Relaxed structures from a DFT study of interstitial H near the interface of amorphous La2O3 on amorphous SiO2

They can include metastable forms and reference structures, such as a clean host or a free molecule. Learned potentials proposed many of the starting structures, and made any amorphous part.

A periodic cell (HLa36O124Si35, charge -1), relaxed in HSE06:
196
Lattice="11 0 0 0 11 0 0 0 26.0342" pbc="T T T"
La 4.878 10.47 0.003
Si 1.31 3.893 0.229
O 5.709 8.141 0.156
O 0.936 8.182 0.284
La 1.267 0.802 0.444
O 7.338 10.908 0.51
O 9.894 0.447 0.803
La 8.564 3.049 0.818
La 10.183 6.558 0.903
O 2.744 3.506 0.952
O 2.992 10.407 0.99
O 0.092 3.226 1.069
O 6.139 3.406 1.425
La 2.665 6.89 1.408
O 8.761 5.032 2.179
La 7.212 9.092 2.442
O 5.345 10.595 2.354
O 0.658 6.019 2.613
O 9.454 8.302 2.571
O 1.208 0.648 2.788
O 8.571 2.133 2.917
O 4.223 5.954 2.895
La 6.578 5.458 3.028
La 10.039 0.078 3.291
La 3.146 10.489 3.335
La 3.354 3.82 3.41
O 2.479 8.191 3.387
La 6.332 1.567 3.495
La 10.329 3.958 3.8
O 6.32 7.702 4.002
O 5.685 3.778 4.083
O 3.724 1.693 4.167
La 0.209 7.591 4.258
O 7.845 10.382 4.304
O 1.48 3.643 4.706
O 10.408 1.79 4.954
La 3.99 7.292 4.996
O 0.132 9.841 5.042
H 7.315 5.501 5.543
O 10.374 5.563 5.517
La 1.609 1.498 5.551
O 6.643 1.8 5.733
O 3.771 5.103 5.714
O 3.099 10.374 5.934
La 7.422 8.522 6.046
O 1.805 7.368 6.156
La 8.669 1.028 6.34
La 5.569 3.731 6.376
La 1.573 5.067 6.713
O 5.311 8.158 6.923
La 1.312 9.462 7.075
O 7.461 10.333 7.544
O 1.695 2.667 7.591
O 8.825 3.018 7.652
La 8.934 5.515 7.651
O 8.935 7.852 7.688
La 4.876 10.459 7.743
O 10.574 0.208 7.875
O 5.124 1.99 8.312
O 6.369 4.96 8.251
O 0.019 5.108 8.534
O 2.8 10.06 8.688
O 2.998 5.295 8.87
La 10.719 2.578 9.024
La 4.904 6.729 9.062
La 9.276 9.779 9.125
La 7.151 2.897 9.317
La 3.259 2.834 9.352
O 5.187 9.116 9.795
O 8.973 1.361 10.104
O 8.579 4.58 10.163
La 1.226 5.909 10.385
O 0.147 8.628 10.489
O 1.195 3.571 10.668
O 2.666 1.16 10.929
La 2.821 9.761 10.876
O 3.2 7.213 11.1
O 6.13 6.59 11.161
O 8.486 9.8 11.391
O 4.201 3.758 11.516
O 6.551 2.335 11.604
La 6.373 8.857 11.698
La 8.068 5.346 12.114
La 8.588 1.133 12.246
Si 5.41 3.133 12.415
O 4.808 10.488 12.449
La 2.024 2.551 12.533
O 10.664 6.229 12.621
La 10.307 8.732 12.588
La 4.287 6.068 12.743
O 0.064 1.438 13.055
O 1.95 5.024 13.148
O 1.554 9.684 13.084
O 6.022 4.409 13.181
O 8.861 3.35 13.257
O 4.614 2.054 13.394
O 8.196 7.629 13.364
Si 4.729 0.449 13.711
Si 0.586 5.595 13.793
O 5.69 7.689 13.896
O 9.542 10.662 14.016
O 3.337 0.187 14.508
Si 10.631 0.753 14.464
Si 2.061 10.171 14.518
O 6.095 0.295 14.611
Si 7.14 7.739 14.592
Si 9.489 3.471 14.721
O 10.784 4.472 14.668
O 0.977 6.802 14.872
O 0.887 0.05 15.254
O 9.973 2.022 15.306
O 3.537 6.298 15.403
O 2.545 8.854 15.355
O 7.332 9.119 15.448
O 8.329 4.083 15.704
O 7.446 6.563 15.676
Si 2.247 7.32 15.713
Si 6.709 10.521 15.902
O 5.68 4.735 16.186
Si 7.278 5.123 16.354
O 7.829 0.43 16.644
Si 4.26 5.378 16.585
O 5.482 10.307 16.938
O 3.157 4.252 16.968
O 2.093 7.282 17.328
O 0.966 2.878 17.748
O 4.493 6.388 17.829
Si 8.284 1.172 17.997
O 7.63 5.179 17.951
O 9.889 1.34 18.14
O 7.577 2.617 18.166
Si 2.383 3.514 18.183
Si 3.343 7.407 18.366
O 3.911 8.893 18.461
Si 5.17 9.885 18.453
O 3.371 2.34 18.671
Si 10.752 2.553 18.777
O 9.766 3.836 18.931
Si 8.147 3.961 18.88
O 6.493 9.153 19.083
O 4.77 0.193 19.318
O 7.807 0.357 19.291
O 1.961 4.545 19.365
Si 3.722 1.29 19.844
O 2.882 6.935 19.811
Si 7.587 9.943 19.989
O 0.355 2.185 20.242
O 9.039 9.259 20.216
O 2.39 0.542 20.365
O 7.604 4.097 20.394
Si 2.498 5.542 20.513
O 4.365 2.168 21.044
O 3.816 4.821 21.086
Si 1.062 1.042 21.162
O 0.302 8.242 21.169
Si 10.225 9.432 21.331
O 10.998 10.841 21.253
O 6.844 10.207 21.383
O 1.459 5.96 21.688
Si 4.358 3.543 21.889
Si 7.424 3.845 21.975
Si 1.313 7.51 22.206
O 2.824 8.138 22.163
O 7.991 2.391 22.439
O 5.848 3.881 22.356
O 1.57 1.62 22.588
O 8.119 5.025 22.809
O 9.495 9.352 22.752
Si 6.263 10.155 22.851
O 4.705 9.756 22.98
O 3.448 3.378 23.218
Si 3.841 8.43 23.365
O 6.335 0.608 23.543
O 4.894 7.269 23.709
O 0.811 7.761 23.712
O 7.104 9.092 23.719
Si 7.534 1.688 23.844
Si 2.42 2.241 23.84
Si 8.665 8.723 23.956
O 8.853 7.147 24.086
Si 8.201 5.668 24.295
O 8.772 0.867 24.505
O 3.018 8.721 24.733
O 0.899 10.321 24.703
O 3.357 1.363 24.809
O 1.348 2.985 24.823
O 6.972 2.754 24.872
O 6.71 5.888 24.939
Si 1.323 8.82 24.907
Si 5.429 6.88 25.225
O 9.103 4.919 25.348
O 9.107 9.346 25.373
La 4.88 3.624 25.706
Si 8.779 10.885 25.844
O 4.355 5.886 25.882
O 1.196 5.452 26.001

A periodic cell (HLa72O248Si70, charge -1), relaxed in HSE06:
391
Lattice="11 11 0 -11 11 0 0 0 26.0342" pbc="T T T"
Si 1.351 3.892 0.061
O 5.491 8.167 0.101
La -6.132 10.4 0.115
La 4.868 10.451 0.098
Si 1.287 14.872 0.061
O -5.325 8.078 0.256
O 0.938 8.18 0.29
O 0.907 19.16 0.329
La 1.284 11.849 0.466
La -9.681 11.876 0.474
O -3.636 10.786 0.601
O 7.391 10.827 0.597
La -2.303 2.993 0.788
O 2.71 3.356 0.842
O 9.954 11.429 0.828
La -2.302 13.973 0.83
O 0.075 14.129 0.826
O 2.672 14.395 0.844
O 0.092 3.265 0.857
La -0.68 6.444 0.905
O -1.073 11.368 0.86
La -0.862 17.52 0.998
O -8.021 10.446 1.11
O 2.967 10.449 1.107
La 2.808 7.064 1.358
La 2.696 17.92 1.375
H -3.287 17.98 1.381
O -4.899 14.32 1.565
O 6.082 14.282 1.559
O -2.211 4.942 2.205
O -2.095 15.83 2.299
O -1.514 8.207 2.545
La -3.749 8.982 2.516
La 7.286 8.991 2.473
O -5.656 10.548 2.479
O 5.355 10.587 2.457
O 0.926 6.136 2.567
O 0.842 17.128 2.615
O -1.37 19.486 2.709
La -4.531 5.311 2.815
La -4.456 16.4 2.77
O 4.142 5.769 2.893
O -9.695 11.939 2.911
O 1.281 11.94 2.939
O -2.455 12.989 2.905
O 8.587 13.042 2.865
O 4.092 16.678 2.924
La 2.771 3.896 3.309
La 10.077 11.014 3.297
La -0.944 11.057 3.319
La 2.713 14.798 3.349
O 2.74 8.298 3.375
La -4.709 12.54 3.408
La 6.342 12.529 3.43
O 2.7 19.228 3.381
La -7.952 10.52 3.475
La 3.099 10.605 3.471
O -4.632 7.476 4.036
O 6.38 7.55 4.063
O 4.078 13.225 4.114
O -6.904 13.314 4.144
La -1.376 3.88 4.217
La 0.185 7.556 4.196
La 0.241 18.594 4.236
La -1.434 14.881 4.311
O -3.062 10.187 4.399
O 7.961 10.281 4.45
O -4.033 4.096 4.582
O -3.961 15.215 4.643
O 1.019 3.688 4.826
O 0.378 9.806 4.846
O 0.531 20.911 4.837
La -6.997 7.099 4.947
La 4.02 7.151 4.927
O 1.003 14.638 4.906
O -0.843 1.652 5.054
O -0.875 12.612 5.077
O 3.586 4.954 5.594
O -0.99 5.77 5.63
O 3.562 15.908 5.616
La 1.303 1.55 5.686
O -4.608 12.493 5.71
O -0.933 16.789 5.693
La 1.242 12.521 5.804
O 6.351 12.458 5.75
O -7.919 10.731 5.987
O 3.009 10.729 5.987
O 1.788 7.335 6.064
La -3.651 8.513 6.099
La 7.344 8.558 6.081
La -5.628 14.527 6.147
O 1.829 18.359 6.119
La 5.331 14.471 6.18
La 8.477 11.954 6.45
La -2.54 11.965 6.493
La 1.44 5.122 6.74
La 1.414 16.129 6.767
O -5.794 8.149 6.872
O 5.194 8.192 6.876
La 1.34 9.425 7.012
La 1.361 20.477 7.029
O -2.271 3.063 7.576
O -3.674 10.284 7.635
O -2.275 14.082 7.579
O 1.476 2.748 7.696
La -2.205 5.562 7.741
O 7.327 10.319 7.663
La -6.161 10.567 7.694
La 4.83 10.564 7.703
O -0.448 10.962 7.68
O 10.534 10.966 7.689
La -2.206 16.597 7.75
O -2.263 7.851 7.831
O 1.442 13.766 7.761
O -2.274 18.876 7.819
O -4.732 4.923 8.062
O -4.735 15.956 8.086
O -5.991 13.032 8.271
O 4.979 13.029 8.289
O -0.089 5.22 8.586
O -0.097 16.251 8.626
O 2.778 9.947 8.677
O -8.211 10.001 8.684
O 2.905 5.4 8.83
O 2.909 16.406 8.857
La -6.161 6.777 9.025
La 4.832 6.792 9.024
La -1.723 9.727 9.148
La 9.256 9.743 9.149
La -0.443 2.83 9.171
La -0.468 13.882 9.236
La 7.013 13.927 9.234
La -3.999 13.959 9.24
La -7.849 13.941 9.344
La 3.141 13.958 9.377
O -5.848 9.133 9.816
O 5.152 9.148 9.824
O -2.122 12.359 10.023
O 8.899 12.357 10.03
O -2.432 4.493 10.119
O -2.421 15.496 10.14
La 1.166 6.082 10.415
La 1.17 17.108 10.44
O 0.029 8.466 10.49
O 0.045 19.472 10.505
O 1.148 3.677 10.711
O 1.148 14.693 10.75
La -8.089 9.839 10.884
La 2.905 9.837 10.877
O -8.343 12.235 10.909
O 2.649 12.234 10.926
O -4.866 6.569 11.097
O 6.131 6.576 11.101
O 3.187 7.267 11.11
O 3.195 18.281 11.132
O -2.525 9.813 11.411
O 8.476 9.821 11.424
O -6.837 14.806 11.501
O 4.163 14.806 11.522
O -4.487 13.4 11.551
O 6.519 13.402 11.552
La -4.628 8.837 11.673
La 6.374 8.845 11.681
La -2.972 5.334 12.091
La -2.976 16.338 12.108
La -2.48 12.141 12.192
La 8.536 12.15 12.198
O -6.13 10.541 12.433
O 4.864 10.536 12.438
Si -5.624 14.172 12.389
Si 5.385 14.172 12.398
La 1.998 2.601 12.545
O -0.321 6.249 12.638
La -0.73 8.731 12.623
La 2 13.598 12.57
O -0.32 17.25 12.646
La -0.727 19.738 12.629
La 4.252 6.095 12.747
La 4.255 17.092 12.759
O 0.023 1.48 13.001
O -9.45 9.701 13.046
O 1.548 9.691 13.041
O 0.016 12.475 12.996
O -2.164 3.373 13.235
O 1.962 5.051 13.203
O -2.173 14.366 13.238
O -5.004 15.442 13.163
O 6.007 15.442 13.168
O 1.967 16.056 13.221
O -2.81 7.579 13.356
O -6.395 13.089 13.377
O 4.617 13.086 13.386
O -2.808 18.578 13.356
Si -6.259 11.487 13.706
Si 4.74 11.482 13.71
Si 0.584 5.617 13.824
Si 0.583 16.615 13.832
O -5.312 7.687 13.871
O 5.691 7.683 13.873
O -1.492 10.693 13.974
O 9.516 10.701 13.982
Si -0.396 0.794 14.418
Si -0.403 11.786 14.41
Si -8.955 10.198 14.483
Si 2.042 10.193 14.476
O -7.667 11.199 14.461
O 3.323 11.205 14.457
Si -3.867 7.736 14.582
Si 7.136 7.732 14.583
O 6.081 11.337 14.641
O -4.914 11.35 14.635
Si -1.54 3.496 14.704
O -0.238 4.486 14.665
Si -1.542 14.486 14.706
O -0.237 15.474 14.662
O 0.96 6.82 14.912
O 0.948 17.819 14.922
O -10.125 11.101 15.191
O 0.867 11.09 15.184
O -1.053 2.046 15.278
O -8.499 8.892 15.348
O 2.51 8.892 15.343
O -1.058 13.034 15.277
O 3.537 6.354 15.41
O -3.656 9.148 15.372
O 7.351 9.142 15.373
O 3.53 17.358 15.42
O -2.703 4.113 15.678
O -3.578 6.596 15.707
Si 2.238 7.359 15.733
O -2.697 15.106 15.686
O -3.57 17.59 15.705
Si 2.227 18.361 15.739
Si -4.301 10.518 15.893
Si 6.716 10.516 15.894
O -5.332 15.763 16.189
O 5.66 15.77 16.193
Si -3.74 5.143 16.366
Si -3.734 16.14 16.371
Si 4.255 5.422 16.588
Si 4.243 16.42 16.596
O -3.198 11.396 16.691
O 7.835 11.402 16.661
O -5.541 10.224 16.89
O 5.499 10.23 16.919
O 3.138 4.309 16.961
O 3.128 15.301 16.958
O 2.104 7.332 17.349
O 2.086 18.332 17.353
O 0.994 2.885 17.736
O 0.989 13.861 17.733
O 4.501 6.423 17.834
O 4.478 17.413 17.852
O -3.372 5.163 17.96
Si -2.717 12.156 18.028
Si 8.309 12.155 18.003
O -3.369 16.166 17.966
O -1.084 1.332 18.112
O -1.107 12.322 18.125
Si 2.397 3.543 18.179
O -3.413 13.608 18.172
O 7.599 13.6 18.157
Si 2.388 14.532 18.175
Si 3.351 7.429 18.395
Si -5.823 9.879 18.433
Si 3.329 18.427 18.403
O -7.094 8.909 18.52
O 3.924 8.912 18.516
Si 5.2 9.879 18.456
O -7.581 13.386 18.634
O 3.417 13.381 18.634
Si -0.223 2.545 18.755
Si -0.232 13.534 18.752
O -1.209 3.828 18.901
Si -2.829 3.941 18.875
O -1.206 14.826 18.889
Si -2.825 14.947 18.884
O -4.491 9.169 19.061
O 6.518 9.161 19.106
O -6.177 11.232 19.242
O 4.831 11.231 19.26
O 7.859 11.353 19.315
O 1.974 4.548 19.384
O -3.173 11.372 19.352
O 1.957 15.542 19.375
O 2.898 6.931 19.832
Si -7.229 12.314 19.786
Si 3.765 12.308 19.787
O 2.862 17.934 19.839
Si -3.429 9.944 20.015
Si 7.611 9.945 20.02
O 0.379 2.168 20.219
O -1.985 9.246 20.237
O 9.053 9.239 20.245
O 0.369 13.16 20.217
O -8.564 11.546 20.273
O 2.427 11.538 20.264
O -3.336 4.046 20.403
O -3.307 15.054 20.419
Si 2.519 5.537 20.538
Si 2.492 16.532 20.535
O -6.579 13.167 21
O 4.402 13.164 21.004
O 3.835 4.808 21.106
Si -9.885 12.013 21.1
Si 1.106 12.002 21.092
O 3.814 15.808 21.097
O 0.257 8.192 21.175
O 0.052 10.794 21.187
O 0.318 19.217 21.204
O 0.056 21.811 21.205
Si -0.776 9.422 21.323
Si -0.746 20.422 21.342
O -4.213 10.162 21.4
O 6.866 10.223 21.413
O 1.489 5.961 21.722
O 1.469 16.943 21.729
Si -6.576 14.527 21.87
Si 4.398 14.528 21.866
Si -3.539 3.814 21.984
Si -3.506 14.814 22.001
Si 1.297 7.514 22.218
O 2.781 8.199 22.168
O 2.841 19.107 22.236
O -5.09 14.878 22.333
O 5.882 14.886 22.326
Si 1.322 18.494 22.253
O 1.651 12.543 22.517
O -9.338 12.554 22.524
O -2.982 13.354 22.507
O 7.988 13.358 22.493
O -2.844 4.99 22.82
O -1.489 9.418 22.759
O -2.795 15.976 22.843
O -1.466 20.399 22.772
Si -4.73 10.109 22.896
Si 6.292 10.112 22.886
O 4.736 9.715 23.002
O -6.282 9.711 23.09
O -7.444 14.301 23.216
O 3.534 14.305 23.213
Si 3.804 8.438 23.38
Si -7.16 8.389 23.455
O -4.635 11.56 23.592
O 6.361 11.551 23.619
O 4.764 7.197 23.713
O 0.789 7.789 23.721
O -3.866 9.034 23.729
O 7.142 9.024 23.716
O -6.125 7.211 23.804
Si -8.518 13.181 23.785
Si 2.457 13.187 23.778
O 0.81 18.777 23.75
Si -2.29 8.707 23.942
Si -3.456 12.654 23.906
Si 7.53 12.664 23.901
O -2.059 7.132 24.001
O -2.048 18.132 24.047
Si -2.281 19.704 23.956
Si -2.729 5.676 24.281
Si -2.764 16.69 24.302
O -2.229 11.849 24.612
O 8.778 11.883 24.594
O 1.383 2.994 24.671
O 2.983 8.774 24.743
O 0.864 10.354 24.749
O 1.362 14.008 24.652
O -7.987 8.678 24.828
O -10.064 10.334 24.776
O -7.639 12.311 24.816
O 3.337 12.324 24.817
O -4.277 16.973 24.825
Si 1.292 8.85 24.915
O -4.032 13.71 24.943
O 6.953 13.727 24.931
O -4.188 5.941 24.971
Si 1.306 19.818 24.964
Si 5.406 6.854 25.195
O -1.834 4.918 25.338
Si -5.524 6.823 25.288
O -1.866 9.296 25.378
O 9.148 9.331 25.377
O -1.944 15.943 25.427
La -6.13 14.529 25.746
La 4.832 14.495 25.759
O 1.344 5.465 25.93
O 4.461 5.787 25.948
Si -2.202 10.81 25.908
Si 8.818 10.849 25.895
O 1.201 16.443 25.971
O 4.475 16.767 25.977
